First-principles data

We ran r²SCAN+U on Zr2MoO6 (space group P-1) and found that its magnetisation is 0.23 T. When B<sub>2</sub>Fe<sub>5</sub>Hf<sub>2</sub>V (space group P4/mbm, #127) is calculated with r²SCAN, the magnetisation is 0.030 T and the spin polarisation at Fermi level is -26 %. When GeNi<sub>5</sub>Pt<sub>6</sub> (space group Immm, #71) is calculated with r²SCAN, the magnetisation is 0.42 T and the spin polarisation at Fermi level is -64 %. When TaFeCoNi (space group Pmmm) is calculated with r²SCAN, the magnetisation is 0.45 T and the spin polarisation at Fermi level is -90 %.